Computed values

Ba3B2N4 (Pm-3m), (100) surface / r2SCAN (remark: perhaps lowered by a distortion) / surface energy σ: 0.77 J m⁻²